Computed values

Crystal	Space group	Method	Mean Pd-site bond distance (CN = 7) [Å]
PdCoB₂	P2₁/m	PBE	2.338
Pd₃CoB₄	Pm	PBEsol	2.352